Calculated properties

DFT (r2SCAN) predicts that orthorhombic HfTiFe (Imma, No. 74) has a hafnium electric field gradient (V$_{zz}$) of 7.93 ×10²¹ V/m², an EFG asymmetry parameter η at the Hf site of 0.15, an absolute value of the nuclear quadrupole coupling constant of hafnium of 646 MHz, a highest NQR transition frequency for Hf of 138 MHz, a titanium electric field gradient (V$_{zz}$) of 1.55 ×10²¹ V/m² and an EFG asymmetry parameter η at the Ti site of 0.94.